RPBE gives BaTiO₃ (space group P4mm) (tetragonal perovskite cell, [101] tension, otherwise stress-free) (remark: the same calculation in r2SCAN missed its lab check; in r2SCAN the structure is unstable, or nearly so, even before it's strained; the structure may change to another form before the highest stress; the functionals may not fail in the same way; earlier instabilities weren't tested; the crystal gives way abruptly) a theoretical tensile strength, taken at the first true-stress peak of 2.57 GPa.
DFT-PBEsol predicts that InN (space group P6₃mc) (wurtzite phase, under uniaxial tensile stress in the [2-1-10] direction) (remark: the same calculation in r2SCAN missed its lab check) has a theoretical tensile strength, taken at the first true-stress peak of 19.1 GPa.
RPBE gives AlP (space group F-43m) (in tension along [111], other stresses relaxed) (remark: the same calculation in r2SCAN missed its lab check) a theoretical tensile strength, taken at the first true-stress peak of 15.4 GPa.
DFT-r2SCAN predicts that CdSe (space group P6₃mc) (wurtzite phase, under uniaxial tensile stress in the [0001] direction) (remark: this method missed its lab check) has a theoretical tensile strength, taken at the first true-stress peak of 8.61 GPa and a σ_ideal/E of 0.148.
DFT-PBEsol predicts that BaSnO3 (space group Pm-3m) (cubic perovskite structure, in tension along [111], other stresses relaxed) (remark: the same calculation in r2SCAN missed its lab check; in r2SCAN an instability sets in before the peak) has a theoretical tensile strength, taken at the first true-stress peak of 35.2 GPa.
DFT-r2SCAN gives the symmetric tilt grain boundary (11-21)[1-100] in hexagonal close-packed titanium (cutoff 520 eV, 36-site bicrystal, shortest transverse dimension 5.1 Å, GBs spaced 13 Å, strained in tension along the normal at 0 K with transverse lattice vectors frozen) (remark: not checked against measurements; a lower structure of the boundary may exist; the cell's two boundaries interact; usually a few % past an instability) an ideal tensile strength (maximum normal stress) of 18.7 GPa.
DFT-PBEsol gives CdS (space group P6₃mc) (wurtzite phase, under uniaxial tensile stress in the [10-10] direction) (remark: the same calculation in r2SCAN missed its lab check; the crystal gives way abruptly) a theoretical tensile strength, taken at the first true-stress peak of 9.63 GPa.
RPBE gives Os (space group P6₃/mmc) (tensile axis ∥ [2-1-10], all other σij = 0) (remark: the same calculation in r2SCAN missed its lab check) a theoretical tensile strength, taken at the first true-stress peak of 36.1 GPa.